According to rev-vdW-DF2, a sheet of ZrSSe [P3m1] (2 layers) (remark: doubtful) has a conduction band minimum below the vacuum level of 5.37 eV.
At the PBE level, a Ta substitutional on Mo in a sheet of MoSSe (1 of 12 replaced) (remark: doubtful) shows a conduction band minimum below the vacuum level of 5.22 eV.
According to rVV10, a 2D sheet of SnZrS4 [P2/m, monoclinic] (number of layers: 3) has a conduction band minimum below the vacuum level of 6.54 eV.
According to PBE, the (010) surface of M'-YTaO4 [P2/c] (11.1 Å film) has a conduction band minimum below the vacuum level of 3.39 eV.
According to PW91, a (110)-oriented surface of ScYN2 [P4/mmm, tetragonal] (11.7 Å thick) has a conduction band minimum below the vacuum level of 3.18 eV.
According to LDA, the (010) surface of Ag2ZnSnO4 [C2/m] (8.0 Å film) (remark: doubtful: the k-points may have missed a band edge, or a crossing of bands) has a conduction band minimum below the vacuum level of 5.64 eV.
At the PBEsol level, a neutral vacant Te site (next to 1 Te and 2 Zr) in a sheet of ZrTe5 (36 atoms per supercell) (remark: doubtful: the k-points may have missed a band edge, or a crossing of bands) shows a conduction band minimum below the vacuum level of 4.48 eV.
According to HSE06@PBE, a (010)-oriented surface of AlInN2 [Pmc2_1, orthorhombic] (11.5 Å thick) has a conduction band minimum below the vacuum level of 3.91 eV.
According to r²SCAN, a (100)-oriented surface of SrHBr [P4/nmm, tetragonal] (6.3 Å thick) has a conduction band minimum below the vacuum level of 1.24 eV.
At the r2SCAN+D4 level, a (100)-oriented surface of Al5P2As3 [I-4m2, tetragonal] (7.9 Å thick) shows a conduction band minimum below the vacuum level of 4.19 eV.
According to RPBE, a (11-20)-oriented surface of α-GeTe [R3m, rhombohedral] (6.2 Å thick) has a conduction band minimum below the vacuum level of 3.97 eV. In experiments on GeTe (R3m), the electron affinity is 4.2 eV (2e+20 carriers per cm³, from Al-Al2O3-GeTe junction, tunnelling).
According to rVV10, the (010) surface of Mg2CdO3 [Immm] (4.4 Å film) has a conduction band minimum below the vacuum level of 3.56 eV.